Simulation summary

Sc3Rh2Ag [P4/mmm], neutral Rh vacancy, 24-atom cell, from the pure elements by r2SCAN+SOC (remark: doubtful) => defect formation energy 2.66 eV
tetragonal nickel rhodium sulfide NiRh2S4 [I41/amd], Ni-site Co (Co(Ni)), 1 in 4 by MS-PBEl (remark: doubtful: it includes the strain energy of another functional's geometry) => substitution energy 0.32 eV
cubic intermetallic TiCoCuAl [F-43m], Ti-site Hf (Hf(Ti)), 1 in 8 by r2SCAN+SOC => density of states within about 0.4 eV of the Fermi level 0.712 states/eV per atom
hexagonal TaMo2CN2 [P-6m2] by DFT-PBEsol => density of states within about 0.4 eV of the Fermi level 0.303 states/eV per atom